Fe7Co (space group I4/mmm, No. 139)
functional: vdW-DF2
average DOS within approximately ±0.2 eV of the Fermi level: 0.888 states/eV per atom
DOS spin polarization near E_F: 24.72 %
maximum local spin moment: 2.460 μ_B

Pt3Au2Ga2 (space group R-3m, No. 166)
functional: DFT-HSE06
average DOS within approximately ±0.2 eV of the Fermi level: 0.359 states/eV per atom
shear modulus (VRH average): 29.83 GPa
Young's modulus (Voigt–Reuss–Hill average): 84.17 GPa
ν_H: 0.411
polycrystalline longitudinal sound velocity: 3.500 km/s
transverse wave speed c_T in a polycrystalline solid: 1.363 km/s

Rh3ReAs4 (space group Pm)
functional: MS-PBEl
average DOS within approximately ±0.2 eV of the Fermi level: 0.531 states/eV per atom

Ti3RuZn2 (space group P4/mmm, No. 123)
functional: DFT-HSE06
average DOS within approximately ±0.2 eV of the Fermi level: 0.206 states/eV per atom

Hf2W7 (space group P-3m1, No. 164)
functional: BLYP
average DOS within approximately ±0.2 eV of the Fermi level: 0.639 states/eV per atom

ScNi3Si2 (space group P6/mmm, No. 191)
functional: DFT-PBEsol
average DOS within approximately ±0.2 eV of the Fermi level: 0.797 states/eV per atom

GdAu2Li (space group Fm-3m, No. 225)
functional: LDA+U
average DOS within approximately ±0.2 eV of the Fermi level: 0.601 states/eV per atom
average Fermi velocity: 6.307 10⁵ m/s
DOS spin polarization near E_F: 0.84 %
maximum local spin moment: 6.964 μ_B

Mo2IrCo2Pt3 (space group Pmm2, No. 25)
functional: DFT-r2SCAN
average DOS within approximately ±0.2 eV of the Fermi level: 0.618 states/eV per atom
DOS spin polarization near E_F: 13.60 %
shear modulus (VRH average): 114.7 GPa
Young's modulus (Voigt–Reuss–Hill average): 300.9 GPa
maximum local spin moment: 2.122 μ_B
ν_H: 0.312

Zr6NiSn2 (space group P-62m, No. 189)
functional: GAM
average DOS within approximately ±0.2 eV of the Fermi level: 0.828 states/eV per atom

AlB2 (space group P6/mmm, No. 191)
functional: optB86b-vdW
average DOS within approximately ±0.2 eV of the Fermi level: 0.125 states/eV per atom

HfCuIn (space group P-62m, No. 189), (0001) in-plane biaxial strain of +0.5%
functional: DFT-r2SCAN
average DOS within approximately ±0.2 eV of the Fermi level: 0.324 states/eV per atom
strain energy per atom: 0.626 meV per atom
average in-plane stress (σ_xx + σ_yy)/2 (tensile > 0): 0.904 GPa

TiNbMo6 (space group P4/mmm, No. 123)
functional: DFT (LDA)
average DOS within approximately ±0.2 eV of the Fermi level: 0.617 states/eV per atom

Rh4Cu2In2BC (space group I4/mmm, No. 139), shear strain of +2.25% between the [110] and [001] directions
functional: DFT-HSE06
average DOS within approximately ±0.2 eV of the Fermi level: 0.184 states/eV per atom
strain energy per atom: 0.659 meV per atom
stress in shear: 0.711 GPa

WNb2S3Se3 (space group P3m1, No. 156)
functional: rev-vdW-DF2
average DOS within approximately ±0.2 eV of the Fermi level: 0.541 states/eV per atom

Pb2CGe (space group R3m, No. 160)
functional: DFT-PBEsol
average DOS within approximately ±0.2 eV of the Fermi level: 0.262 states/eV per atom
average Fermi velocity: 5.623 10⁵ m/s

Cr3Ir (space group Pm-3n, No. 223)
functional: mBEEF
average DOS within approximately ±0.2 eV of the Fermi level: 1.366 states/eV per atom